Simulation summary

formula; space group; case; method; cell volume per atom [Å^3/atom]
CoNiGeSi; Pmc2_1; -2.25% biaxial strain in the (100) plane; DFT-r2SCAN; 12
scandium gallium nitride (ScGaN2); P4/mmm; -; SevenNet-0 (machine-learned potential); 11